Within DFT-PBEsol, the band of the O-H stretch of hydrogen-bonded OH bonded to Si (one mode per cell) on amorphous SiO2 with 2.1 OSiMe3 and 2.1 OH per nm² (1.5 nm² cell) (remark: such values missed their lab check in r2SCAN+rVV10; one small patch, and a learned potential made the glass) is found to have a band position (harmonic approximation) of 3334 1/cm.
The band of the bend of OH bonded to two Al (the 3rd highest in wavenumber of 3 such; one mode per cell) at the reacting site before the step O-H* + HfCl4 → O-HfCl3* + HCl on hydroxylated α-Al2O3(0001) slab bearing 15.3 bridging OH per square nanometer of surface (slab model with a cell area of 1.4 nm²) was studied in DFT-PBEsol (remark: such values missed their lab check in r2SCAN+rVV10; less sure, as it couples to atoms that were held), where its band position (harmonic approximation) equals 736 1/cm.
Within r2SCAN+rVV10, the band of the rock of CH3 bonded to N (mixed with the antisymmetric Hf-N stretch of N bonded to two C and Hf; the 3rd highest in wavenumber of 3 such; 2 modes per cell) at the reacting site after the step N-H* + Hf(NMe2)4 → N-Hf(NMe2)3* + HNMe2 on β-Si3N4(0001) with 6.0 NH2 and 6.0 NH per nm² (1.5 nm² cell) (remark: such values missed their lab check in r2SCAN+rVV10; the product may have lower forms) is found to have an intensity-weighted centroid of the harmonic frequencies of 517 1/cm and a harmonic frequency with H replaced by D of 450 1/cm.
The band of the wag of SiH2 bonded to C and Ge (mixed with the rock of CH3 bonded to Si; one mode per cell) at the reacting site after the step SiH3CH3(g) → SiH2CH3* + H* (at neighbouring atoms of two dimers in one row (bare Si and bare Ge)) on silicon (001) (clean, 2x1 reconstruction) (slab model with a cell area of 2.4 nm²) was studied in DFT-PBEsol (remark: the product may have lower forms), where its band position (harmonic approximation) equals 636 1/cm.
Interstitial H next to interstitial O in monoclinic HfO2 [P21/c] (charge +1, at a 3-fold site of O, C1 symmetry, local vibrational mode: the 3rd highest of 4, mainly a stretch of O-O) was studied in PBEsol at r2SCAN's lattice (remark: its lab check passed, but had no case like this), where its harmonic wavenumber ν̃ equals 874 1/cm.